DFT results

crystal; symmetry; method; enthalpy of formation [eV per atom]
HfTaO₃N; P2₁, No. 4; r²SCAN; -2.9
Fr3PdH5; P4/mbm; r²SCAN; -0.3
Zr₂RhAu₃; P4mm, No. 99; r²SCAN; -0.7
C₇H₁₂O₁₀SZn; Cc, No. 9; r²SCAN+rVV10; -0.8